Relaxed structures from a DFT study of the reaction O-H* + AlCl3 → O-AlCl2* + HCl (first ligand exchange) on hydroxylated monoclinic HfO2(-111), with 2.3 terminal OH, 2.3 bridging OH and 2.3 H2O per nm²

They can include metastable forms, forms that only their symmetry keeps from distorting, and reference structures, such as a clean host or a free molecule. Many lattices were held, and may come from another functional. Learned potentials proposed many of the starting structures, and made any amorphous part.

A slab (1 Al, 3 Cl, 24 H, 36 Hf and 84 O atoms), relaxed in r2SCAN+rVV10 with the first 54 atoms held:
148
Lattice="11.8704 0 0 -4.9449 11.0328 0 0 0 27.5" pbc="T T F"
H 5.781 0.335 6.001
H 0.175 4.016 6.002
H 6.436 7.677 6
H 2.74 1.61 6.149
H 3.403 8.965 6.148
O 3.085 2.509 6.249
H 2.27 3.106 6.204
H 9.008 5.277 6.155
H 8.532 6.772 6.204
O 3.746 9.864 6.249
H 2.93 10.46 6.204
O -2.521 6.178 6.25
O 6.57 0.337 6.549
O 7.226 7.679 6.548
O 0.964 4.016 6.55
H 7.351 2.435 6.778
H 1.745 6.111 6.779
H -3.86 9.795 6.774
O 7.866 3.129 7.224
O 2.26 6.805 7.224
O -3.345 10.486 7.223
O 10.631 0.476 7.784
O 5.026 4.154 7.785
O -0.58 7.831 7.784
O 4.208 0.469 7.934
O -1.398 4.146 7.936
O 4.867 7.824 7.936
Hf 9.511 2.274 8.338
Hf 3.906 5.952 8.338
Hf -1.699 9.63 8.337
Hf 3.778 2.548 8.42
Hf -1.828 6.225 8.42
Hf 4.438 9.903 8.42
O 8.237 0.675 8.486
O 2.632 4.353 8.487
O -2.974 8.031 8.483
Hf 6.253 0.118 8.598
O 1.75 1.951 8.561
Hf 0.649 3.796 8.598
O 8.016 5.628 8.565
Hf 6.913 7.473 8.598
O 2.41 9.307 8.561
Hf 0.501 0.396 8.9
Hf 6.766 4.074 8.9
Hf 1.161 7.751 8.899
O 5.815 2.093 9.198
O 0.21 5.771 9.199
O 6.476 9.449 9.198
O -0.583 2.231 9.48
O 5.682 5.909 9.48
O 0.077 9.586 9.479
O 8.479 3.11 9.806
O 2.873 6.789 9.806
O -2.731 10.466 9.805
O 4.398 10.212 10.445
O 3.74 2.851 10.454
O -1.852 6.534 10.456
O 6.615 0.16 10.825
O 1.017 3.867 10.845
O 7.277 7.514 10.839
O 0.199 0.303 11.018
O 6.467 3.973 11.026
O 0.871 7.637 11.026
Hf 6.124 9.357 11.346
Hf 5.467 1.994 11.35
Hf -0.148 5.679 11.356
O 4.205 0.415 11.587
Hf -0.269 2.314 11.635
O -1.407 4.091 11.563
Hf 5.994 5.977 11.644
O 4.864 7.768 11.579
Hf 0.395 9.648 11.61
Hf 8.513 3.484 11.812
O 4.026 5.369 11.824
Hf 2.919 7.179 11.808
O -1.558 9.037 11.824
Hf -2.705 10.852 11.798
O 9.662 1.686 11.854
Hf 8.386 0.099 12.024
Hf 2.794 3.766 12.03
Hf -2.818 7.459 12.024
O 1.755 1.821 12.366
O 8.047 5.488 12.37
O 2.428 9.164 12.381
O 7.229 1.934 12.55
O -3.973 9.304 12.532
O 1.632 5.615 12.638
O 4.507 2.92 12.931
O 5.14 10.249 12.907
O -1.084 6.549 12.953
O 0.418 10.014 13.613
O -0.19 2.823 13.665
O 6.011 6.313 13.657
O 8.822 3.509 13.947
O -2.361 10.929 13.918
O 3.268 7.266 13.959
O -3.168 7.415 14.142
O 2.435 3.675 14.18
O 3.07 11.031 14.156
Hf 1.494 1.709 14.503
Hf 7.763 5.382 14.474
Hf 2.133 9.067 14.515
O 0.203 0.142 14.641
Hf 2.077 5.673 14.715
O 0.843 7.464 14.681
Hf -3.639 9.366 14.749
Hf 7.578 1.971 14.775
O 5.603 1.422 14.855
O 6.5 3.822 14.877
O 6.268 8.784 14.904
Hf 5.114 10.593 14.932
Hf 4.486 3.244 14.969
Hf -1.155 7.057 14.961
Hf -0.604 10.893 15.072
Hf -1.304 3.427 15.206
Hf 5.017 7.228 15.217
O -2.229 5.344 15.334
O 9.615 1.608 15.413
O 3.986 5.277 15.422
O -1.58 9.022 15.442
O 3.221 1.633 15.645
O 0.302 5.005 15.62
O 3.879 9.042 15.604
O 6.864 6.344 16.118
O 0.357 2.324 16.175
O 1.032 10.022 16.161
H 7.344 7.055 16.574
H 1.572 10.682 16.632
O 7.263 1.712 16.824
O -3.901 9.214 16.803
H 0.782 2.71 16.96
H 11.183 0.617 17.077
O 5.126 3.122 17.142
O 5.862 10.751 17.054
H 5.989 2.573 17.171
O -0.848 6.861 17.188
H 6.65 10.133 17.156
Cl 2.044 6.863 17.277
H -3.103 9.202 17.339
H 8.041 1.784 17.389
Al 0.146 5.363 17.363
O 4.942 7.213 17.464
H -0.421 7.674 17.486
H 4.481 2.692 17.716
H 5.399 6.396 17.715
Cl -1.671 3.95 17.795
H 4.021 7.144 17.789
Cl 1.392 4.096 18.642

A slab (1 Al, 3 Cl, 24 H, 36 Hf and 84 O atoms), relaxed in r2SCAN+rVV10 with the first 54 atoms held:
148
Lattice="11.8704 0 0 -4.9449 11.0328 0 0 0 27.5" pbc="T T F"
H 5.781 0.335 6.001
H 0.175 4.016 6.002
H 6.436 7.677 6
H 2.74 1.61 6.149
H 3.403 8.965 6.148
O 3.085 2.509 6.249
H 2.27 3.106 6.204
H 9.008 5.277 6.155
H 8.532 6.772 6.204
O 3.746 9.864 6.249
H 2.93 10.46 6.204
O -2.521 6.178 6.25
O 6.57 0.337 6.549
O 7.226 7.679 6.548
O 0.964 4.016 6.55
H 7.351 2.435 6.778
H 1.745 6.111 6.779
H -3.86 9.795 6.774
O 7.866 3.129 7.224
O 2.26 6.805 7.224
O -3.345 10.486 7.223
O 10.631 0.476 7.784
O 5.026 4.154 7.785
O -0.58 7.831 7.784
O 4.208 0.469 7.934
O -1.398 4.146 7.936
O 4.867 7.824 7.936
Hf 9.511 2.274 8.338
Hf 3.906 5.952 8.338
Hf -1.699 9.63 8.337
Hf 3.778 2.548 8.42
Hf -1.828 6.225 8.42
Hf 4.438 9.903 8.42
O 8.237 0.675 8.486
O 2.632 4.353 8.487
O -2.974 8.031 8.483
Hf 6.253 0.118 8.598
O 1.75 1.951 8.561
Hf 0.649 3.796 8.598
O 8.016 5.628 8.565
Hf 6.913 7.473 8.598
O 2.41 9.307 8.561
Hf 0.501 0.396 8.9
Hf 6.766 4.074 8.9
Hf 1.161 7.751 8.899
O 5.815 2.093 9.198
O 0.21 5.771 9.199
O 6.476 9.449 9.198
O -0.583 2.231 9.48
O 5.682 5.909 9.48
O 0.077 9.586 9.479
O 8.479 3.11 9.806
O 2.873 6.789 9.806
O -2.731 10.466 9.805
O 4.41 10.234 10.449
O 3.748 2.868 10.452
O -1.853 6.544 10.464
O 6.622 0.164 10.832
O 1.016 3.867 10.837
O 7.288 7.521 10.833
O 0.199 0.301 11.024
O 6.471 3.975 11.022
O 0.867 7.644 11.025
Hf 5.468 1.996 11.35
Hf 6.125 9.354 11.349
Hf -0.144 5.677 11.358
O -1.41 4.091 11.548
O 4.853 7.769 11.525
O 4.204 0.417 11.571
Hf -0.266 2.317 11.642
Hf 5.999 5.983 11.601
Hf 0.393 9.655 11.616
Hf 8.516 3.488 11.815
O 4.042 5.376 11.845
Hf 2.908 7.179 11.803
O -1.557 9.038 11.834
Hf -2.706 10.856 11.798
O 9.669 1.681 11.885
Hf 8.392 0.092 12.036
Hf 2.79 3.783 12.028
Hf -2.816 7.46 12.045
O 1.765 1.835 12.354
O 8.037 5.49 12.377
O 2.423 9.169 12.383
O -3.968 9.301 12.546
O 7.235 1.939 12.558
O 1.62 5.62 12.617
O 4.503 2.912 12.927
O 5.117 10.174 12.934
O -1.084 6.539 12.976
O 6.068 6.464 13.589
O 0.428 10.033 13.623
O -0.18 2.86 13.654
O 8.839 3.554 13.946
O 3.253 7.259 13.928
O -2.338 10.945 13.905
O 8.042 0.013 14.183
O 2.453 3.704 14.186
O -3.182 7.414 14.179
O 0.176 0.172 14.518
Hf 1.506 1.718 14.485
Hf 7.757 5.417 14.486
Hf 2.145 9.08 14.515
Hf 7.6 1.992 14.775
O 6.499 3.842 14.818
Hf 2.073 5.673 14.764
O 0.904 7.487 14.805
Hf -3.602 9.411 14.757
O 5.627 1.429 14.89
Hf 4.494 3.245 14.954
Hf -1.144 7.01 14.991
Hf 5.148 10.613 14.956
Hf 5.031 7.235 15.09
O 6.343 8.811 15.084
Hf -0.606 10.894 15.097
Hf -1.293 3.489 15.202
O 9.63 1.638 15.429
O 4.053 5.34 15.4
O -1.559 8.996 15.407
O 0.106 5.137 15.496
O -2.351 5.359 15.482
O 3.249 1.655 15.61
O 3.894 9.001 15.614
O 0.436 2.447 16.095
O 6.602 6.257 16.164
O 1.047 10.02 16.183
H 6.308 5.508 16.703
O -3.605 10.139 16.704
H 1.575 10.686 16.655
O 7.29 1.847 16.838
O 1.951 5.688 16.913
H 0.806 2.489 16.988
O 5.168 3.243 17.123
H 6.847 10.512 17.074
O 5.863 10.818 17.059
H 10.837 0.739 17.222
H 6.015 2.663 17.174
O -0.725 6.982 17.151
H 8.059 1.931 17.411
Al 0.217 5.49 17.369
H -3.049 9.704 17.357
H 2.686 5.698 17.53
H -0.421 7.817 17.519
H 4.524 2.929 17.774
Cl -1.349 3.867 17.844
Cl 2.261 2.693 18.822
H 1.703 3.84 19.264
Cl 0.795 5.55 19.558

A slab (1 Al, 3 Cl, 24 H, 36 Hf and 84 O atoms), relaxed in r2SCAN+rVV10 with the first 54 atoms held:
148
Lattice="11.8704 0 0 -4.9449 11.0328 0 0 0 27.5" pbc="T T F"
H 5.781 0.335 6.001
H 0.175 4.016 6.001
H 6.436 7.677 6
H 2.74 1.61 6.149
H 3.403 8.965 6.148
O 3.085 2.509 6.249
H 2.27 3.106 6.204
H 9.008 5.277 6.155
H 8.532 6.772 6.205
O 3.746 9.864 6.249
H 2.931 10.46 6.204
O -2.521 6.178 6.25
O 6.57 0.337 6.549
O 7.226 7.679 6.548
O 0.965 4.016 6.55
H 7.351 2.435 6.778
H 1.745 6.111 6.779
H -3.86 9.795 6.774
O 7.866 3.129 7.224
O 2.26 6.805 7.224
O -3.345 10.486 7.223
O 10.631 0.476 7.784
O 5.025 4.154 7.785
O -0.58 7.831 7.784
O 4.208 0.469 7.934
O -1.397 4.146 7.936
O 4.867 7.824 7.935
Hf 9.511 2.274 8.338
Hf 3.906 5.952 8.338
Hf -1.699 9.63 8.337
Hf 3.778 2.548 8.42
Hf -1.828 6.225 8.42
Hf 4.438 9.903 8.42
O 8.237 0.675 8.486
O 2.632 4.353 8.487
O -2.974 8.031 8.483
Hf 6.253 0.118 8.597
O 1.75 1.951 8.561
Hf 0.649 3.796 8.598
O 8.016 5.628 8.565
Hf 6.913 7.473 8.598
O 2.41 9.307 8.561
Hf 0.501 0.396 8.899
Hf 6.766 4.074 8.9
Hf 1.161 7.751 8.899
O 5.815 2.093 9.198
O 0.21 5.771 9.199
O 6.476 9.449 9.198
O -0.583 2.231 9.48
O 5.682 5.909 9.48
O 0.077 9.586 9.479
O 8.479 3.11 9.806
O 2.873 6.789 9.806
O -2.731 10.466 9.805
O -1.866 6.529 10.448
O 3.736 2.844 10.46
O 4.395 10.187 10.454
O 6.622 0.155 10.841
O 1.017 3.837 10.839
O 7.263 7.522 10.837
O 0.208 0.301 11.02
O 6.469 3.97 11.024
O 0.87 7.642 11.02
Hf 5.459 1.991 11.344
Hf -0.14 5.678 11.354
Hf 6.122 9.347 11.357
O 4.208 0.41 11.594
Hf -0.268 2.297 11.612
O -1.401 4.095 11.584
O 4.865 7.762 11.645
Hf 0.395 9.639 11.611
Hf 5.994 5.979 11.652
O 9.636 1.689 11.805
Hf 8.511 3.505 11.791
O 4.042 5.344 11.805
Hf 2.911 7.13 11.828
O -1.563 9.051 11.806
Hf -2.703 10.849 11.806
Hf 8.401 0.094 12.026
Hf -2.822 7.471 12.023
Hf 2.785 3.772 12.05
O 1.773 1.82 12.412
O 8.022 5.504 12.372
O 2.443 9.121 12.41
O 7.229 1.949 12.575
O 1.631 5.605 12.576
O -3.979 9.306 12.552
O 4.519 2.89 12.935
O -1.103 6.615 12.905
O 5.168 10.289 12.922
O -0.255 2.652 13.619
O 0.422 10.007 13.619
O 5.964 6.26 13.692
O 8.823 3.559 13.9
O -2.392 10.894 13.933
O 3.264 7.123 14.05
O 8.019 0.013 14.152
O 2.499 3.716 14.223
O -3.175 7.369 14.155
Hf 1.459 1.709 14.531
Hf 7.736 5.386 14.497
Hf 2.136 9.035 14.508
Hf 7.601 1.981 14.708
O 0.196 0.175 14.796
O -0.015 5.097 14.808
O 0.88 7.481 14.814
Hf -3.617 9.35 14.801
O 6.513 3.777 14.923
Hf 1.938 5.637 14.859
Hf -1.163 6.906 14.94
O 6.271 8.799 14.894
O 5.646 1.363 14.959
Hf 4.503 3.147 14.97
Hf 5.121 10.641 14.955
Hf -1.284 3.519 15.086
Hf -0.632 10.814 15.089
Hf 5.033 7.267 15.238
O -1.567 8.948 15.42
O 9.561 1.661 15.458
O 3.223 1.582 15.612
O 9.496 5.287 15.602
O 3.872 9.073 15.558
O 4.153 5.163 15.83
O 6.825 6.416 16.064
O 0.386 2.699 16.152
O 1.015 9.926 16.192
H 0.872 3.373 16.661
H 1.549 10.536 16.718
O 1.502 5.438 16.838
O -3.762 9.729 16.811
O 7.287 1.855 16.953
H 7.029 6.207 16.994
O 4.926 3.071 17.142
O -0.547 6.944 17.103
O 5.691 10.477 17.123
H 6.448 2.346 17.195
H 0.257 6.314 17.157
H -0.178 7.83 17.236
H 6.683 10.224 17.158
H -3.194 9.288 17.448
H 7.989 2.147 17.547
H 5.228 9.737 17.542
H 4.282 2.524 17.609
Al 4.712 4.876 17.582
H 2.077 5.35 17.617
Cl 4.505 7.264 17.789
Cl 6.691 4.901 18.59
Cl 3.224 4.476 19.129

A slab (1 Al, 3 Cl, 24 H, 36 Hf and 84 O atoms), relaxed in r2SCAN+rVV10 with the first 54 atoms held:
148
Lattice="11.8704 0 0 -4.9449 11.0328 0 0 0 27.5" pbc="T T F"
H 5.781 0.335 6.001
H 0.175 4.016 6.001
H 6.436 7.677 6
H 2.74 1.61 6.149
H 3.403 8.965 6.148
O 3.085 2.509 6.249
H 2.27 3.106 6.204
H 9.008 5.277 6.155
H 8.532 6.772 6.205
O 3.746 9.864 6.249
H 2.931 10.46 6.204
O -2.521 6.178 6.25
O 6.57 0.337 6.549
O 7.226 7.679 6.548
O 0.965 4.016 6.55
H 7.351 2.435 6.778
H 1.745 6.111 6.779
H -3.86 9.795 6.774
O 7.866 3.129 7.224
O 2.26 6.805 7.224
O -3.345 10.486 7.223
O 10.631 0.476 7.784
O 5.025 4.154 7.785
O -0.58 7.831 7.784
O 4.208 0.469 7.934
O -1.397 4.146 7.936
O 4.867 7.824 7.935
Hf 9.511 2.274 8.338
Hf 3.906 5.952 8.338
Hf -1.699 9.63 8.337
Hf 3.778 2.548 8.42
Hf -1.828 6.225 8.42
Hf 4.438 9.903 8.42
O 8.237 0.675 8.486
O 2.632 4.353 8.487
O -2.974 8.031 8.483
Hf 6.253 0.118 8.597
O 1.75 1.951 8.561
Hf 0.649 3.796 8.598
O 8.016 5.628 8.565
Hf 6.913 7.473 8.598
O 2.41 9.307 8.561
Hf 0.501 0.396 8.899
Hf 6.766 4.074 8.9
Hf 1.161 7.751 8.899
O 5.815 2.093 9.198
O 0.21 5.771 9.199
O 6.476 9.449 9.198
O -0.583 2.231 9.48
O 5.682 5.909 9.48
O 0.077 9.586 9.479
O 8.479 3.11 9.806
O 2.873 6.789 9.806
O -2.731 10.466 9.805
O 3.744 2.856 10.459
O -1.861 6.543 10.454
O 4.406 10.211 10.452
O 6.619 0.181 10.841
O 1.015 3.843 10.834
O 7.281 7.519 10.835
O 0.204 0.293 11.022
O 6.473 3.969 11.022
O 0.86 7.651 11.024
Hf 5.457 1.998 11.346
Hf -0.14 5.679 11.354
Hf 6.13 9.348 11.352
O 4.2 0.415 11.575
Hf -0.268 2.298 11.609
O -1.404 4.089 11.55
Hf 5.997 5.978 11.619
O 4.865 7.768 11.583
Hf 0.392 9.661 11.641
O 9.644 1.69 11.837
Hf 8.519 3.506 11.799
O 4.043 5.362 11.82
Hf 2.9 7.167 11.805
Hf -2.697 10.841 11.815
O -1.553 9.036 11.854
Hf 8.399 0.092 12.025
Hf 2.78 3.788 12.04
Hf -2.817 7.448 12.042
O 1.764 1.813 12.378
O 8.025 5.493 12.388
O 2.429 9.172 12.369
O 7.231 1.952 12.595
O 1.63 5.618 12.557
O -3.969 9.292 12.563
O 4.517 2.906 12.942
O -1.133 6.523 12.943
O 5.158 10.253 12.925
O -0.234 2.725 13.618
O 6.024 6.34 13.636
O 0.437 10.091 13.65
O 8.845 3.579 13.919
O 3.256 7.237 13.928
O -2.351 10.931 13.955
O 8.048 0.006 14.172
O 2.424 3.708 14.176
O -3.178 7.36 14.194
Hf 1.477 1.72 14.492
Hf 7.752 5.402 14.524
Hf 2.145 9.058 14.495
O 0.855 7.502 14.623
O 0.216 0.149 14.724
Hf 7.61 1.989 14.711
Hf 2.01 5.695 14.793
Hf -3.604 9.347 14.783
O 6.522 3.82 14.902
O 6.279 8.779 14.934
O 5.66 1.426 15.047
Hf 4.481 3.252 14.952
Hf -1.122 6.926 14.975
Hf 5.133 10.584 14.957
Hf -1.263 3.531 15.107
O 0.057 5.102 15.072
Hf 4.994 7.194 15.116
Hf -0.609 10.88 15.182
O 4.065 5.271 15.431
O -1.57 8.98 15.422
O 9.577 1.66 15.465
O 3.212 1.694 15.592
O 9.491 5.306 15.633
O 3.892 8.999 15.617
O 0.31 2.518 16.172
O 6.657 6.337 16.201
O 1.066 9.859 16.151
H 7.174 7.015 16.666
O 1.947 6.255 16.779
O -3.897 9.269 16.836
H 0.839 2.906 16.889
H 1.534 10.298 16.869
O 7.375 1.905 16.965
H 11.151 0.613 17.123
H 0.541 6.726 17.12
O -0.411 7.117 17.087
O 5.858 10.739 17.088
H 6.553 2.368 17.248
O 4.955 3.181 17.195
H -0.281 8.071 17.196
H 6.683 10.144 17.154
H 5.201 4.09 17.421
H 2.472 5.784 17.433
H -3.122 9.344 17.402
H 8.092 2.082 17.584
Cl 4.002 0.152 17.995
Al 4.048 2.296 18.455
Cl 2.12 3.187 18.687
Cl 5.231 2.502 20.197

A slab (1 Al, 3 Cl, 24 H, 36 Hf and 84 O atoms), relaxed in r2SCAN+rVV10 with the first 54 atoms held:
148
Lattice="11.8704 0 0 -4.9449 11.0328 0 0 0 27.5" pbc="T T F"
H 5.781 0.335 6.001
H 0.175 4.016 6.001
H 6.436 7.677 6
H 2.74 1.61 6.149
H 3.403 8.965 6.148
O 3.085 2.509 6.249
H 2.27 3.106 6.204
H 9.008 5.277 6.155
H 8.532 6.772 6.205
O 3.746 9.864 6.249
H 2.931 10.46 6.204
O -2.521 6.178 6.25
O 6.57 0.337 6.549
O 7.226 7.679 6.548
O 0.965 4.016 6.55
H 7.351 2.435 6.778
H 1.745 6.111 6.779
H -3.86 9.795 6.774
O 7.866 3.129 7.224
O 2.26 6.805 7.224
O -3.345 10.486 7.223
O 10.631 0.476 7.784
O 5.025 4.154 7.785
O -0.58 7.831 7.784
O 4.208 0.469 7.934
O -1.397 4.146 7.936
O 4.867 7.824 7.935
Hf 9.511 2.274 8.338
Hf 3.906 5.952 8.338
Hf -1.699 9.63 8.337
Hf 3.778 2.548 8.42
Hf -1.828 6.225 8.42
Hf 4.438 9.903 8.42
O 8.237 0.675 8.486
O 2.632 4.353 8.487
O -2.974 8.031 8.483
Hf 6.253 0.118 8.597
O 1.75 1.951 8.561
Hf 0.649 3.796 8.598
O 8.016 5.628 8.565
Hf 6.913 7.473 8.598
O 2.41 9.307 8.561
Hf 0.501 0.396 8.899
Hf 6.766 4.074 8.9
Hf 1.161 7.751 8.899
O 5.815 2.093 9.198
O 0.21 5.771 9.199
O 6.476 9.449 9.198
O -0.583 2.231 9.48
O 5.682 5.909 9.48
O 0.077 9.586 9.479
O 8.479 3.11 9.806
O 2.873 6.789 9.806
O -2.731 10.466 9.805
O 3.736 2.85 10.461
O -1.864 6.516 10.451
O 4.4 10.193 10.465
O 6.616 0.166 10.837
O 1.014 3.834 10.837
O 7.272 7.533 10.842
O 0.209 0.285 11.025
O 6.464 3.971 11.02
O 0.863 7.646 11.019
Hf 5.46 2.003 11.358
Hf -0.138 5.667 11.355
Hf 6.116 9.352 11.361
O 4.198 0.419 11.597
Hf -0.262 2.291 11.618
O -1.391 4.085 11.617
Hf 5.99 5.979 11.639
O 4.861 7.772 11.62
Hf 0.392 9.652 11.604
O 9.645 1.678 11.792
Hf 8.51 3.475 11.796
O 4.037 5.363 11.819
Hf 2.899 7.158 11.812
O -1.574 9.045 11.803
Hf -2.701 10.847 11.812
Hf 8.39 0.105 12.043
Hf -2.81 7.454 12.018
Hf 2.785 3.771 12.05
O 1.765 1.805 12.402
O 8.039 5.48 12.354
O 2.424 9.161 12.385
O 7.231 1.944 12.561
O 1.629 5.608 12.566
O -3.989 9.288 12.613
O 4.515 2.936 12.945
O -1.089 6.604 12.922
O 5.2 10.297 12.96
O -0.265 2.582 13.641
O 0.393 10.017 13.607
O 6.03 6.329 13.66
O 8.829 3.544 13.916
O -2.422 10.895 13.937
O 3.215 7.216 13.953
O -3.162 7.329 14.142
O 8.024 0.02 14.157
O 2.415 3.658 14.193
Hf 1.462 1.685 14.548
Hf 7.784 5.365 14.451
Hf 2.102 9.076 14.499
Hf 7.591 1.972 14.797
Hf 1.983 5.636 14.796
O 0.88 7.496 14.827
Hf -3.634 9.273 14.774
O 5.604 1.42 14.887
O 6.518 3.827 14.908
O 0.003 5.089 14.882
Hf 4.472 3.224 14.985
Hf -1.136 6.9 14.964
O 6.27 8.736 15.006
Hf 5.126 10.604 14.99
O 0.261 0.084 15.067
Hf -1.273 3.499 15.102
Hf 4.923 7.196 15.148
Hf -0.632 10.873 15.083
O 9.632 1.63 15.439
O 4.041 5.264 15.437
O -1.588 9.003 15.453
O 3.85 9.042 15.542
O 3.212 1.616 15.619
O -2.371 5.291 15.593
O 0.394 2.689 16.181
O 6.716 6.249 16.202
O 1.024 10.027 16.168
H 0.905 3.376 16.644
H 6.397 5.412 16.582
H 1.541 10.732 16.605
O 7.272 1.632 16.828
O 1.671 5.463 16.839
O -3.707 8.342 16.774
O -0.479 6.925 17.127
H 5.982 2.499 17.203
O 5.117 3.036 17.174
H 0.343 6.333 17.185
H -0.149 7.82 17.293
H -2.943 8.645 17.282
O 5.323 10.515 17.264
H 8.05 1.64 17.395
H 2.444 5.542 17.409
H 5.063 9.656 17.647
H 6.14 10.764 17.719
H 5.219 3.771 17.79
Al 7.109 7.295 17.824
Cl 4.761 7.385 17.821
Cl 7.702 5.45 18.79
Cl 7.216 8.76 19.468

A slab (1 Al, 3 Cl, 24 H, 36 Hf and 84 O atoms), relaxed in r2SCAN+rVV10 with the first 54 atoms held:
148
Lattice="11.8704 0 0 -4.9449 11.0328 0 0 0 27.5" pbc="T T F"
H 5.781 0.335 6.001
H 0.175 4.016 6.002
H 6.436 7.677 6
H 2.74 1.61 6.149
H 3.403 8.965 6.148
O 3.085 2.509 6.249
H 2.27 3.106 6.204
H 9.008 5.277 6.155
H 8.532 6.772 6.204
O 3.746 9.864 6.249
H 2.93 10.46 6.204
O -2.521 6.178 6.25
O 6.57 0.337 6.549
O 7.226 7.679 6.548
O 0.964 4.016 6.55
H 7.351 2.435 6.778
H 1.745 6.111 6.779
H -3.86 9.795 6.774
O 7.866 3.129 7.224
O 2.26 6.805 7.224
O -3.345 10.486 7.223
O 10.631 0.476 7.784
O 5.026 4.154 7.785
O -0.58 7.831 7.784
O 4.208 0.469 7.934
O -1.398 4.146 7.936
O 4.867 7.824 7.936
Hf 9.511 2.274 8.338
Hf 3.906 5.952 8.338
Hf -1.699 9.63 8.337
Hf 3.778 2.548 8.42
Hf -1.828 6.225 8.42
Hf 4.438 9.903 8.42
O 8.237 0.675 8.486
O 2.632 4.353 8.487
O -2.974 8.031 8.483
Hf 6.253 0.118 8.598
O 1.75 1.951 8.561
Hf 0.649 3.796 8.598
O 8.016 5.628 8.565
Hf 6.913 7.473 8.598
O 2.41 9.307 8.561
Hf 0.501 0.396 8.9
Hf 6.766 4.074 8.9
Hf 1.161 7.751 8.899
O 5.815 2.093 9.198
O 0.21 5.771 9.199
O 6.476 9.449 9.198
O -0.583 2.231 9.48
O 5.682 5.909 9.48
O 0.077 9.586 9.479
O 8.479 3.11 9.806
O 2.873 6.789 9.806
O -2.731 10.466 9.805
O 4.4 10.208 10.449
O 3.736 2.837 10.453
O -1.868 6.527 10.458
O 6.604 0.167 10.836
O 1.018 3.833 10.842
O 7.282 7.517 10.837
O 0.211 0.288 11.022
O 6.473 3.978 11.02
O 0.864 7.65 11.024
Hf -0.146 5.67 11.343
Hf 5.463 1.992 11.354
Hf 6.125 9.355 11.355
O 4.204 0.408 11.633
Hf -0.265 2.285 11.613
O -1.396 4.087 11.587
Hf 5.997 5.976 11.61
O 4.862 7.773 11.581
Hf 0.389 9.66 11.656
O 9.648 1.694 11.808
Hf 8.508 3.493 11.804
O 4.032 5.366 11.813
Hf 2.903 7.183 11.791
O -1.56 9.023 11.814
Hf -2.693 10.81 11.83
Hf 8.389 0.114 12.024
Hf 2.795 3.771 12.026
Hf -2.821 7.453 12.046
O 1.784 1.768 12.412
O 8.041 5.499 12.4
O 2.416 9.182 12.375
O 7.232 1.947 12.553
O 1.622 5.628 12.576
O -3.973 9.285 12.578
O 4.502 2.919 12.919
O -1.092 6.564 12.932
O 5.161 10.288 12.909
O -0.233 2.655 13.622
O 6.02 6.349 13.613
O 0.367 9.973 13.696
O 8.838 3.543 13.925
O 3.218 7.236 13.901
O -2.336 10.808 14.055
O 8.035 0.021 14.157
O 2.422 3.699 14.154
O -3.114 7.39 14.218
Hf 1.48 1.681 14.512
Hf 7.732 5.386 14.512
Hf 2.126 9.072 14.499
O 6.468 3.855 14.707
Hf 1.994 5.663 14.715
O 0.225 0.125 14.813
Hf 7.602 2.004 14.792
O 6.257 8.773 14.821
Hf 4.46 3.282 14.948
O 0.901 7.462 14.905
Hf -3.655 9.316 14.864
Hf 5.106 10.587 14.943
O 5.618 1.469 14.962
O 0.042 5.045 14.963
Hf -1.108 6.828 14.965
Hf -1.286 3.462 15.094
Hf 4.978 7.208 15.072
Hf -0.573 10.957 15.262
O 9.648 1.594 15.419
O 3.959 5.349 15.477
O 3.218 1.724 15.56
O 9.485 5.261 15.61
O 3.889 8.971 15.598
O -1.468 8.833 15.814
O 1.215 10.086 16.073
O 0.36 2.57 16.193
O 6.62 6.334 16.17
H 0.901 3.153 16.741
H 7.115 7.007 16.672
O 7.476 2.434 16.797
O 7.764 9.111 16.841
O 1.668 5.573 16.955
H 1.418 9.878 17.004
H 6.062 2.959 17.139
O 5.144 3.409 17.083
O -0.689 6.755 17.132
O 5.719 10.612 17.104
H 5.332 4.348 17.227
H 0.809 6.044 17.177
H 6.526 9.983 17.153
H 11.026 0.464 17.254
H 8.039 1.989 17.434
H 2.341 5.906 17.561
H -1.33 6.207 17.603
Al -0.913 8.562 17.583
H -3.535 9.024 17.623
Cl -1.124 10.895 17.786
Cl 1.075 8.555 18.594
Cl -2.401 8.108 19.124
